First-principles data

A neutral Se-on-Cu antisite in CuMn2Se4 (Fd-3m) (28-atom cell, from the pure elements) was studied in r2SCAN+rVV10 (remark: doubtful: it includes the strain energy of another functional's geometry), where its E_f equals 1.81 eV.
A nitrogen atom occupying an oxygen lattice site (N_O) (site 1 of 3) in ClO4Y3 (Cmcm, #63) (1 of 16 replaced) was studied in r2SCAN+D3(BJ), where its energy of substitution equals 5.71 eV.
Sn substituting for Se in rock-salt MgSe (Fm-3m) (1 in 27) was studied in PBEsol (remark: doubtful), where its energy of substitution equals 4.52 eV.
Within r²SCAN, a germanium atom occupying a nitrogen lattice site (Ge_N) (site 2 of 2) in CaN2Si (Pna2_1, #33) (1 of 16 replaced) is found to have a total spin magnetic moment of the cell of 1 μB and a maximum local spin moment of 0.259 μB.
Within PET-OMat-S (machine-learned potential), Ti2AgAu3 (Imma) is found to have a Voigt–Reuss–Hill shear modulus of 38.26 GPa, a Young's modulus E in the Hill approximation of 103.6 GPa, a highest zone-center phonon frequency of the computed cell of 262.6 cm⁻¹, a ν_VRH of 0.354, a polycrystalline longitudinal sound velocity of 3.673 km s⁻¹ and a S-wave velocity of the polycrystalline material of 1.744 km s⁻¹.
Within PBEsol, cesium strontium tin sulfide (Cs2SrSn2S4) (C2/m, #12) is found to have a mean atomic volume of 31.1 Å³ per atom.
Within HISS+SOC, a free-standing 2D crystal of Ge3I2S2 (C2/m, #12) (thickness of 2 layers) is found to have an electron affinity χ of 3.94 eV.
A (110)-oriented surface of ordered Hf0.5Zr1.5Pd (P4mm, #99) (4.7 Å thin film) was studied in PBEsol, where its calculated energy gap equals 0.00 eV.
Within BLYP, a nickel atom occupying a copper lattice site (Ni_Cu) in intermetallic ZrRh2Cu (Fm-3m, #225) (1 of 8 replaced) is found to have a density of states N(E) averaged over approximately EF ± 0.4 eV of 0.719 states/eV per atom, a spin polarization near EF of -9.51 %, a total spin magnetic moment of the cell of 1.799 μB and a maximum local spin moment of 0.729 μB.
A (010)-oriented surface of HT-GePtTi (5.8 Å thin film) was studied in r2SCAN+SOC (remark: doubtful: it includes the strain energy of another functional's geometry), where its surface energy per unit area equals 2.05 J/m^2.
Within r²SCAN, the (10-10) surface of Sc4PdNi3 (R-3m) (6.5 Å film) is found to have an electron work function of 3.34 eV.
intermetallic Ag2CuAl (P2/m, #10) was studied in HSE06, where its density of states N(E) averaged over approximately EF ± 0.4 eV equals 0.236 states/eV per atom.
intermetallic Y5Ag (P4/mmm, #123) was studied in HISS, where its calculated energy gap equals 0.00 eV.
Within r2SCAN+rVV10, the (101) surface of K2MnCl4Br2 (I4/mmm) (5.7 Å film) is found to have a maximum local spin moment of 3.072 μB.
Within PBEsol, a (010)-oriented surface of barium iron nitride (BaFeN3) (C2/m, #12) (8.9 Å thin film) is found to have a density of states N(E) averaged over approximately EF ± 0.2 eV of 0.275 states/eV per atom, a spin polarization near EF of -42.79 % and a maximum local spin moment of 0.427 μB.
Within r2SCAN+SOC, a (100)-oriented surface of AgSbSe3 (C2/m, #12) (20.4 Å thin film) is found to have an electron work function of 5.38 eV.
Within r²SCAN, NSeTi3 (Cmcm, #63) is found to have a lattice parameter a of 3.240 Å, a lattice parameter b of 10.58 Å, a lattice constant c of 7.816 Å, a crystal density of 5.864 g/cm³, an average nearest-neighbor distance of 2.184 Å and a shortest interatomic distance d_min of 2.025 Å.
Within PBEsol, a (110)-oriented surface of barium gold silicide (BaAu2Si) (I4_1/amd, #141) (3.8 Å thin film) is found to have a calculated energy gap of 0.22 eV.
Within HSE06, iridium rhodium silicide (Ir3RhSi4) (Pm, #6) is found to have a density of states N(E) averaged over approximately EF ± 0.4 eV of 0.272 states/eV per atom.
A (11-20)-oriented surface of magnesium tin arsenide (MgSn2As2) (R-3m, #166) (8.1 Å thin film) was studied in r²SCAN, where its IP equals 4.72 eV.
A neutral Ni vacancy (8-fold site) in LaPdNi4 (Cmmm) (36-atom cell) was studied in r2SCAN+rVV10, where its density of states N(E) averaged over approximately EF ± 0.4 eV equals 0.896 states/eV per atom, its spin polarization near EF equals -55.67 %, its total spin magnetic moment of the cell equals 9.829 μB and its maximum local spin moment equals 0.595 μB.
Within r²SCAN, Ba3OsRu2Rh3P6 (F222) is found to have a crystal density of 7.194 g/cm³, an average nearest-neighbor distance of 2.543 Å, a lattice parameter a of 5.633 Å, a lattice parameter b of 12.60 Å, a lattice constant c of 16.90 Å and an average nearest-neighbor distance around Ru (CN = 4) of 2.330 Å.
A neutral vacant platinum site (Va_Pt) (site 3 of 4) in intermetallic Mg2Pt9Sn (P4/mmm, #123) (24 atoms per supercell) was studied in vdW-DF-cx, where its density of states N(E) averaged over approximately EF ± 0.4 eV equals 0.712 states/eV per atom.
A neutral scandium-on-lutetium antisite (Sc_Lu) in yttrium lutetium scandium oxide (YLuSc2O6) (R3, #146) (relative to the pure elements, supercell of 40 atoms) was studied in optB88-vdW (remark: doubtful: it includes the strain energy of another functional's geometry), where its E_f equals 0.08 eV.
Within r²SCAN, a gallium atom occupying a platinum lattice site (Ga_Pt) in intermetallic Sc4Pt2PdCu (R-3m, #166) (1 of 8 replaced) (remark: doubtful) is found to have an energy of substitution of 1.32 eV.
A (110)-oriented surface of C4CaO4 (I4_1/amd, #141) (4.9 Å thin film) was studied in HSE06, where its calculated energy gap equals 5.25 eV.
AgPbI3 (Cmc21) was studied in PET-OMAD-S+D3(BJ) (machine-learned potential), where its Voigt–Reuss–Hill shear modulus equals 5.55 GPa, its Young's modulus E in the Hill approximation equals 15.12 GPa and its ν_VRH equals 0.361.
rubidium silver fluoride (RbAgF2) (R-3m, #166) was studied in PBEsol, where its electron band mass equals 0.96 m0.
A silicon atom occupying an arsenic lattice site (Si_As) in calcium copper arsenide (CaCu2As2) (P-3m1, #164) (1 of 18 replaced) was studied in PBEsol, where its density of states N(E) averaged over approximately EF ± 0.4 eV equals 0.564 states/eV per atom.
Within r²SCAN, ordered Zn0.5Cd0.5S (Pm, #6) is found to have a calculated energy gap of 1.97 eV.
Within HSE06, a neutral Sc vacancy (site 1 of 3) in Sc4TeSe3 (Pmmm) (32-atom cell, from the pure elements) (remark: doubtful: it includes the strain energy of another functional's geometry) is found to have an E_f of -0.30 eV.
A tellurium atom occupying a bromine lattice site (Te_Br) in Ba2Br2CN2 (C2/m, #12) (1 of 8 replaced) was studied in HSE06, where its lattice parameter a equals 10.33 Å, its lattice parameter b equals 4.693 Å, its lattice constant c equals 7.932 Å, its average distance from the impurity site to the 14 nearest atoms equals 3.800 Å and its volumetric strain based on volume per atom equals 1.585 %.